Simulation summary

| crystal | space group | case | method | remark | result |
|---|---|---|---|---|---|
| gas-phase CoCl(CO)3 fragmentation yielding CoCl(CO)2 and CO | - | - | ωB97M-V//ωB97X-D3(BJ) | not checked against measurements; a ground state's spin is unsure | BDE(0 K) 0.81 eV |
| PtSi | Pnma | interstitial F | RPBE + defect scattering theory | not checked against measurements; the crystal distorts easily, so it may depend on the cell; a host atom left its site as it relaxed | direction-averaged residual resistivity per atomic percent in the dilute limit 29.0 μΩ cm per at.% |
| methylated amorphous SiO2 (a model of SiOCH), with 2.8 Si-CH3 and 1.4 OH per nm², carrying the product of O-H* + MoCl5 → O-MoCl4* + HCl | - | H2 adsorbed, 1.45 nm² cell, gas at 10 Pa | transition-state theory on HSE06-D3(BJ)//r2SCAN+rVV10 | not checked against measurements; one patch of a glass that a learned potential made; the reference surface relaxed to a lower form; the slab may have a lower form | log10 of the equilibrium fractional coverage of the molecular (non-dissociated) precursor state at 250 °C, ignoring its reactions -7.0 |
| gaseous MoI2 | - | name: molybdenum diiodide | ωB97M-V//ωB97X-D3(BJ) | - | Mo 4d AO contribution to the excess-electron MO (optimized anion) 70 %; I 5p AO contribution to the excess-electron MO (optimized anion) 29 %; RMS radius of the excess-electron orbital in the relaxed anion 2.0 angstrom |
| amorphous InGaZnO4 | - | reaction Ga-O + HF → Ga-F + H-O of one molecule with one Ga-O bond, at one 1.9 Å bond picked as typical, with the attacked Ga bonded to 5 O, and the leaving O to 1 Ga and 3 In at angles of 95°, 97° and 134° to the bond | r2SCAN+rVV10 | this method missed its lab check on reaction energies; a learned potential made the glass; other bonds change too; the search is unsure in glasses with a metal; the molecule falls apart with no barrier; the attacked bond doesn't fully break | reaction energy relative to the gas-phase molecule and the pristine glass (negative = exothermic) -0.16 eV |
| hydroxylated monoclinic ZrO2(-111), with 4.5 bridging OH per nm² | - | reaction O-H* + Ru(tmm)(CO)3 → O-Ru(CO)3(tmm·H)* (Ru(tmm)(CO)3 = tricarbonyl(trimethylenemethane)ruthenium) at a full inhibitor layer of butanethiol (bound by BuSH + OH* → C4H9S* + H2O; 3.0 per nm²), 1.33 nm² cell, gas at 10 Pa | transition-state theory on rev-vdW-DF2//r2SCAN+rVV10 | not checked against measurements; with estimated vibrations | decadic logarithm of the rate coefficient in s⁻¹ for reaction out of the adsorbed state at 250 °C 0.8 |
| ZrRuAs | P-62m | r2SCAN structure | r2SCAN | - | Sharvin conductance per unit area through the (0001) plane 0.727 ×10¹⁵ S/m²; Sharvin conductance per unit area through the (10-10) plane 0.274 ×10¹⁵ S/m²; Sharvin conductance per unit area through the (11-20) plane 0.273 ×10¹⁵ S/m²; Sharvin conductance per unit area through the (10-11) plane 0.630 ×10¹⁵ S/m² |
| HfZrO4 | Cmmm | Mg on Zr's site | DD-RSH-CAM | this charge state isn't settled | Mg–O nearest-neighbour bond length for charge -2 2.14 angstrom; off-center displacement of Mg (charge state -2) 0.00 angstrom |
| tungsten aluminium boride MAB phase | - | r2SCAN cell and atomic positions, with b > a > c | r2SCAN+SOC | - | Sharvin conductance per unit area through the (111) plane 0.337 ×10¹⁵ S/m² |
| wurtzite gallium mononitride | - | Sn dopant on a Ga site adjacent to a Li dopant on a Ga site, charge 0, C1 symmetry, local vibrational mode: the highest of 5, mostly of atoms other than the defect's Li, in a phonon gap | PBEsol at r2SCAN's lattice | its lab check passed, but had no case like this | harmonic frequency ω 478 cm-1 |
| amorphous In-Ga-Zn-O (In:Ga:Zn = 1:2:1) | - | Ga atom (neighbours O at 1.79, 1.87, 1.89 and 2.01 Å; nearest metal Zn at 2.77 Å; 2.5 Å from the defect) at an O vacancy (charge +2; the missing O was bonded to 3 Ga; nearest metals Ga at 2.5 Å, Ga at 2.7 Å, Ga at 3.3 Å, Zn at 3.3 Å and Zn at 3.4 Å) | r2SCAN | such values missed their lab check; a learned potential made the glass; includes a lasting rearrangement of the glass; the sign means little, as η is near 1 | ⁷¹Ga quadrupolar coupling constant C_Q -28.6 MHz; EFG tensor asymmetry 0.90 |
| F adatoms on the Si-terminated (011) surface of MnP-type RhSi (axes b < a < c) | - | 1.58 nm² surface supercell | r2SCAN+rVV10//rev-vdW-DF2 | not checked against measurements | average formation energy per adsorbed species at 0.6 per square nanometre, relative to F2 in the gas phase -4.55 eV; average formation energy per adsorbed species at 2.5 per square nanometre, relative to F2 in the gas phase -4.52 eV; average formation energy per adsorbed species at 5.1 per square nanometre, relative to F2 in the gas phase -4.43 eV |